Calculated properties

When a surface O atom (bonded to H, and to O of the adsorbate; accepting an H bond from O, donating an H bond to O; 0.9 Å above the adsorbate-free surface's top heavy atom) beside reacted atomic O (turned into HO2 (with OH from the slab, on Si)) on (0001)-oriented 4H-SiC with a single OH attached to every outermost silicon atom (coverage = 1.02/nm2) is calculated with r²SCAN on r²SCAN+rVV10 geometries (remark: an idealized termination; other products may be lower), the net Bader charge of the oxygen atom in the ground state is -0.68 e.

When wurtzite AlN co-doped with Mg (8.33% of cation sites) and Ge (8.33% of cation sites) (cell and ions relaxed to zero stress, single Al₄₀Mg₄Ge₄N₄₈ SQS cell) is calculated with DFT (LDA) (remark: the same calculation in r2SCAN+rVV10 missed its lab check), the high-frequency dielectric constant perpendicular to the c axis is 4.59 and the high-frequency relative permittivity ε_∞ along c is 4.82.

We ran HSE06-D3(BJ)//r²SCAN+rVV10 on the reaction O-Hf(C5H5)(NMe2)2* + H2O → O-Hf(NMe2)2(OH)* + CpH (co-reactant's ligand exchange; following O-H* + HfCp(NMe2)3 → O-Hf(C5H5)(NMe2)2* + HNMe2; the grafted Hf is bonded to one O of the surface) on α-cristobalite SiO₂(101) surface with a single-silanol density of 4.9 nm⁻² (1.63 nm² simulation cell) (remark: not checked against measurements) and found that its ΔE_ads before reaction (negative if bound) is -0.76 eV, its energy of reaction between isolated reactants and isolated products is 0.26 eV, its reaction energy ΔE, separated reactants → separated products, at the most favorable site found is 0.19 eV, its E(adsorbed products) − E(separated reactants), before desorption is -0.28 eV and its desorption energy of the gaseous product is 0.54 eV.

We ran PBEsol on HSE06 geometries on the model's 4 N atoms bonded to three Al and one Ga in the Al0.25Ga0.75N in a stack of Al₂O₃/Al₀.₂₅Ga₀.₇₅N(0001) (remark: atoms' shifts narrowly missed their lab check; one small model of the interface; the glass has partly ordered) and found that its average initial-state binding-energy shift ΔE_B of the N 1s level from its mean in the interior of the Al₀.₂₅Ga₀.₇₅N is -0.42 eV, its minimum nitrogen 1s binding energy shift excluding final-state effects, measured from the average line inside the Al₀.₂₅Ga₀.₇₅N is -0.53 eV and its maximum initial-state N 1s binding energy with the mean line inside the Al₀.₂₅Ga₀.₇₅N taken as zero is -0.36 eV.

We ran ωB97X-D3(BJ) on gaseous Co(MeCp)H (name: hydrido(methylcyclopentadienyl)cobalt) and found that its Hirshfeld charge of the cobalt atom is 0.25 e, its methylcyclopentadienyl ligand charge (Hirshfeld) is -0.07 e, its Hirshfeld partial charge on the terminal hydrogen bound to the central cobalt is -0.18 e, its net Hirshfeld spin population at the Co site is 2.71, its Hirshfeld-partitioned spin population of the methylcyclopentadienide ligand is 0.26 and its unpaired spin population on the terminal H of the central Co from Hirshfeld analysis is 0.02.

When Zr-site Mn in free-standing 1T-ZrS₂ single layer is calculated with rev-vdW-DF2, the equilibrium charge state at midgap is 0.00 e.

We ran HSE06 ΔSCF on r²SCAN geometries on Mg on Hf's site next to Sn on Hf's site in monoclinic HfO2 (P21/c) (charge 0, atom: Sn with 6 O at 2.02 to 2.22 Å, part of the defect) (remark: such values missed their lab check, which had only other elements) and found that its ΔE_B(Sn 3d) relative to Sn_Hf (q = 0) is 0.25 eV.

We ran PBE0-D3(BJ)/SMD//B3LYP-D4 on the aqueous cleavage of the Si-N bond of Si(OH)3-NHCH3 (a cluster model of SiCN) by F⁻ (3 further explicit waters, etchant at 1 mol/L, associative path) (remark: this method missed its lab check; the change with temperature is unreliable; ωB97M-V's Si-N barriers are far below those from measured etch rates) and found that its base-10 logarithm of the per-bond Eyring rate in s⁻¹ at 80 °C and an etchant concentration of 1 mol L⁻¹ is 4.5.

When an isolated neutral Ne–Ne atom pair (lowest-energy state found, zero impact parameter, as a function of c.m. collision energy) is calculated with scalar-relativistic r²SCAN (remark: this method missed its lab check on noble gases' repulsion below 80 eV), the apsis of the collision at 1 eV is 1.779 Å, the apsis of the collision at 3 eV is 1.548 Å, the apsis of the collision at 10 eV is 1.289 Å, the apsis of the collision at 30 eV is 1.045 Å, the apsis of the collision at 100 eV is 0.690 Å and the apsis of the collision at 300 eV is 0.4825 Å.

We ran DFT-r2SCAN on the (111) intrinsic stacking fault in a random fcc Cu₀.₇₅Pt₀.₂₅ alloy (segregation-free) (remark: this method missed its lab check) and found that its γ_SF is 65.9 mJ/m².

We ran optB88-vdW//rev-vdW-DF2 on CCCHCCHO* + O* → CCCHCCO* + OH* on Cu(111) (remark: not checked against measurements) and found that its reaction energy relative to isolated adsorbed species, without coadsorbate interactions is -0.01 eV.

When one H2 molecule in amorphous ZrO2 (at one cell's bottleneck, centred 1.32 Å from the nearest atom of the undisturbed glass, closest contact H to O 1.65 Å) is calculated with rev-vdW-DF2 on r²SCAN+rVV10 geometries (remark: not checked against measurements; a learned potential made the glass; bonds of the glass change; for the intact gas, which may also react with the glass; the gas reacts beyond the saddle; a lower path may be missing), the E_TS − E_gas for permeation (TS: highest point of the easiest path through the glass, gas: free-gas reference state) is 2.22 eV and the energy barrier for diffusion along the easiest path through the glass (highest point minus lowest-energy site) is 2.08 eV.

When the aqueous [SbCl₆]⁻ ion (oct., spin mult. 1) is calculated with B3LYP-D4/C-PCM with no outer waters, the highest normal-mode frequency (harmonic) is 305 cm^-1.

When the surface reaction Mo(PF₃)₃_ads → Mo(PF₃)₂_ads + PF₃_ads on tetragonal MoSi₂(112), Si termination is calculated with rev-vdW-DF2 (remark: this method missed its lab check), the forward activation barrier from the adsorbed reactant is 0.89 eV.

When near-interfacial H_i defect in an a-Al₂O₃/a-InGa₃Zn₂O₈ stack (on the a-InGa₃Zn₂O₈ side, 0.1 Å from interface 2, bonds: 1 O at charge +1, 1 Ga and 1 In at charge -1, Fermi level at the valence band maximum of a-InGa₃Zn₂O₈, chemical potential from H₂ molecules) is calculated with DFT-r2SCAN (remark: one site in one model; includes a wider rearrangement of the stack; not checked against measurements), the formation energy of the +1 charge state is -2.53 eV.

We ran transition-state theory on rev-vdW-DF2//r²SCAN+rVV10 on MoO2Cl2 adsorbed on a full inhibitor layer of trimethoxy(propyl)silane (bound by Si(nPr)(OMe)3 → SiC6H15O3* + ½ H2; 1.9 per nm²), less one molecule per cell, on bare Ru(0001) slab (1.57 nm² periodic slab model) (remark: not checked against measurements; with estimated vibrations) and found that its activation energy of non-dissociative desorption at 400 °C (Arrhenius) is 2.76 eV, its log10 k_des (k_des in s⁻¹) for desorption of the intact molecule at 250 °C is -9.2, its log10 k_des (k_des in s⁻¹) for desorption of the intact molecule at 400 °C is -3.3 and its log10 k_des (k_des in s⁻¹) for desorption of the intact molecule at 550 °C is 0.5.

When thermal ALD of RuSi on Ru/Si-terminated CsCl-type RuSi(110) from Ru(Me-amd)2(CO)2, then Si3H8 (doses: 10 Pa for 2 s then 100 Pa for 10 s, with 5 s purges, Me-amd: N,N'-dimethylacetamidinate) is calculated with a mean-field microkinetic model on RPBE//rev-vdW-DF2 (worse than guessing on published processes) (remark: this model missed its lab check; growth from the precursor alone may be false; the model has no sink for the precursor's carbon, so any that stays limits growth; no growth of RuSi; that may be false, as this functional puts deposition too far uphill), the net growth per cycle (GPC) of Ru at 400 °C is 0.00 atoms/nm² and the net growth per cycle (GPC) of Si at 400 °C is 0.00 atoms/nm².

When dihafnium silicide (Hf₂Si) (#140) (0.2 at.% Si-rich) is calculated with PBEsol + dilute-defect thermodynamics (remark: the same calculation in r2SCAN missed its lab check on diffusion in compounds), the effective diffusion activation energy, Hf vacancy mechanism, c direction, 300 °C, including vacancy formation and migration is 4.97 eV, the effective diffusion activation energy, Si vacancy mechanism, c direction, 300 °C, including vacancy formation and migration is 5.94 eV, the apparent c-axis diffusion activation energy at 300 °C, Hf antisite–vacancy complex mechanism, formation plus migration is 11.99 eV, the apparent c-axis diffusion activation energy at 300 °C, Si antisite–vacancy complex mechanism, formation plus migration is 4.29 eV, the Q_eff for c-axis diffusion via divacancies at 300 °C, E_f + E_m is 7.73 eV and the effective activation energy of Si interstitial diffusion along the c axis at 300 °C (formation + migration) is 3.21 eV.

When an R-type MoS₂ homobilayer switching from AbA BcB to AbA CaC stacking by interlayer sliding (strain: -4% biaxial, stacking order: bottom → top, anions: uppercase) is calculated with optB86b-vdW (remark: not checked against measurements; sensitive to the choice of valence shells), the line energy of a shear domain wall in the Frenkel-Kontorova model is 0.999 eV/nm, the tensile DW energy (FK model) is 1.597 eV/nm and the tensile soliton width (Frenkel-Kontorova model) is 7.45 nm.

When Mn on Si's site in diamond cubic Si (Fd-3m) (charge -1, spin 2, about Cs symmetry, nucleus: Si with 4 Si at 2.32 to 2.36 Å, 3.92 Å from the atom with the most spin, mean of 2 alike) is calculated with r²SCAN on HSE06 geometries (remark: may be spin-contaminated), the Voronoi atomic spin population ρ is 0.019 electrons.

When the reaction Rh(acac)(CO)2(g) + 2 Al(CH3)2Cl(g) → RhAl(s) + Al(CH3)Cl2(g) + CH3CCC(CH3)O(g) + C2H2(g) + 3 CO(g) + 4 H2(g) (acac: acetylacetonate) is calculated with ωB97M(2) with measured sublimation enthalpies and rev-vdW-DF2's formation energy of the solid (remark: the same calculation in ωB97M-V missed its lab check), the reaction enthalpy at 298 K is 5.02 eV.

We ran rev-vdW-DF2//r²SCAN+rVV10 on the reaction [C4H11N]* + HfCl4 → [C4H11N]·HfCl4* at a full inhibitor layer of butylamine (bound by BuNH2 → C4H11N*; 1.7 per nm²) on amorphous Si3N4 with 4.3 NH2 and 4.3 NH per nm² (1.16 nm² cell) (remark: not checked against measurements; an unconfirmed saddle; its edge-sharing tetrahedra may be unusually reactive; one patch of a glass that a learned potential made; the reference layer relaxed to a lower form; the slab has a lower form) and found that its ΔE_TS (vs. separated reactants) is -0.65 eV and its E_TS − E_IS, with the adsorbed state as initial state (IS) is 1.44 eV.

We ran ωB97M-V/SMD//B3LYP-D4 on the reaction of HCl with Ge(OH)₃(OGeF₃) in water to give GeF₃Cl and Ge(OH)₄ (1 M undissociated species in pure water, implicit solvent only) (remark: checked against only a few measurements) and found that its reaction Gibbs energy Δ_rG at 25 °C is -21.3 kJ mol⁻¹ and its electronic reaction energy is -16.1 kJ mol⁻¹.

When the gas-phase reaction ZrF2(OH)2 → ZrF(OH)2 + F is calculated with CCSD(T)//PBE0-D3(BJ) (remark: not checked against measurements), the bond dissociation enthalpy (BDE) at 298 K is 646.4 kJ mol⁻¹.

When one K atom on free-standing pristine graphene (where it lands) is calculated with r²SCAN+rVV10 (remark: this method missed its lab check), the out-of-plane distance from the centre plane of the sheet is 2.57 Å.

When HBr adsorbed on bare Si0.5Ge0.5(100), with buckled dimers (p(2×2)) (coverage 0.82 per nm², reacted: split into Br (on Si) and H (on Ge), 1 Br-H bond opened) is calculated with ωB97M-V//r²SCAN+rVV10 (remark: the same calculation in r2SCAN+rVV10 missed its lab check; one random arrangement of the alloy; other products may be lower), the energy of reactive adsorption from the gas phase, negative for exothermic adsorption is -2.64 eV.

We ran ωB97M(2)//PBE0-D3(BJ) on the gas-phase reaction Zr(NMe2)3(NEt2) → ZrH(NMe2)3 + EtN=CHMe (remark: not checked against measurements) and found that its ΔH_298K for the reaction is 172.4 kJ mol⁻¹.

When a Ga atom (bonded to 5 O at 1.84 to 2.11 Å) in a-In–Ga–Zn–O with cation ratio In:Ga:Zn = 1:3:2 (pristine, quenched model 2) is calculated with LAK on r²SCAN geometries (remark: such values missed their lab check; a learned potential made the glass; the sign means little, as η is near 1), the ⁷¹Ga quadrupole coupling C_Q (eQV_zz/h) is 18.1 MHz.

When the gas-phase reaction WF5(OMe) → WF5 + OMe is calculated with PBE0-D3(BJ), the interatomic distance from tungsten to the oxygen atom of the leaving ligand in the reactant is 1.810 Å, the Σ(Wiberg-Mayer bond orders) to the leaving ligand is 1.12, the relaxed force constant (1/compliance constant) of the scissile bond is 511 N/m, the Bader charge of the leaving ligand in the reactant is -0.38 e and the electronic dissociation energy to unrelaxed fragments is 495 kJ mol⁻¹.

We ran a mean-field microkinetic model on rev-vdW-DF2 (worse than guessing on published processes) on thermal ALD of Ir on Ir(111) using IrH(PF₃)₄ and H₂O (doses: 10 Pa for 2 s then 100 Pa for 10 s, with 5 s purges) (remark: this model missed its lab check; no growth of Ir; that may be false, as this functional puts deposition too far uphill) and found that its net growth per cycle (GPC) of Ir at 100 °C is 0.00 atoms/nm², its net growth per cycle (GPC) of Ir at 300 °C is 0.013 atoms/nm² and its net growth per cycle (GPC) of Ir at 400 °C is 0.024 atoms/nm².

When H at the Σ5 (310)[001] symmetric tilt grain boundary in fcc Rh (one solute atom per 0.91 nm²) is calculated with DFT-PBEsol (remark: only its sign in r2SCAN was checked against measurements), the effect of solute on work of separation, per solute atom, Rice-Wang (positive = cohesion-enhancing, negative = embrittling), ground-state solute site on either fracture surface is -0.45 eV.

We ran DFT-PBEsol on the band of the bend of OH bonded to two Al (mixed with the rock of CH3 bonded to Si; the lower in wavenumber of 2 such; 2 modes per cell) at the reacting site after the step O-H* + SiMe2(NMe2)2 → O-SiMe2(NMe2)* + HNMe2 on α-Al₂O₃(0001) (hydroxylated, bridging OH: 15.3 nm⁻²) (slab model with a cell area of 1.4 nm²) (remark: not checked against measurements; the product may have lower forms; less sure, as it couples to atoms that were held; rough, from few k-points) and found that its integrated IR absorption intensity per cell, summed over both in-plane polarisations is 71 km/mol.